Computed values

| formula | symmetry | case | experimental value | functional | remark | enthalpy of formation [eV atom⁻¹] |
|---|---|---|---|---|---|---|
| AlInB2Sb4 | P222 | - | - | LDA | doubtful: it includes the strain energy of another functional's geometry | 0.58 |
| AgNiY<sub>2</sub>Mg | Cmmm | - | - | PBEsol | - | -0.37 |
| Hf4CN2 | I4/mmm | - | - | PBE | - | -1.32 |
| Fe9PtSn2 | Cmmm | - | - | PBEsol | - | 0.03 |
| ordered CdS<sub>0.25</sub>Se<sub>0.75</sub> | P3m1 | - | - | PET-MAD-S 1.6 (machine-learned potential) | - | -0.78 |
| CaMg4Ta | P-6m2 | - | - | MACE-MPA-0 (machine-learned potential) | - | 0.26 |
| ordered Ge<sub>0.5</sub>Si<sub>0.5</sub>O<sub>2</sub> | Cm | Cm configuration, 25% heteroatomic pairs | - | MACE-MPA-0 (machine-learned potential) | - | -2.37 |
| GaIn<sub>5</sub>N<sub>6</sub> | Pm | - | - | PET-OMat-S (machine-learned potential) | - | -0.03 |
| Cu7Al2Ga2 | P-6m2 | - | - | MACE-MPA-0 (machine-learned potential) | - | -0.11 |
| MgAg2 | Fd-3m | - | - | PET-MAD-S 1.6 (machine-learned potential) | - | -0.06 |
| NbSi<sub>5</sub>C<sub>3</sub>Ge<sub>3</sub> | P3m1 | - | - | PET-OMAD-S (machine-learned potential) | - | 0.28 |
| Hf<sub>2</sub>ScKO<sub>6</sub> | P4/mmm | - | - | PBE | - | -2.89 |
| Al<sub>2</sub>Ga<sub>2</sub>N<sub>3</sub>As | P3m1 | - | - | PET-OMat-S (machine-learned potential) | - | -0.61 |
| NiPtCoFe | Pmmm | - | - | PBE | - | -0.16 |
| Mg4TeSeS2 | Cm | - | - | PBE | doubtful: it includes the strain energy of another functional's geometry | -1.22 |
| 4H-SiC | - | initial symmetry P63mc | formation enthalpy -66.6 kJ/mol (4H) | PBEsol | - | -0.27 |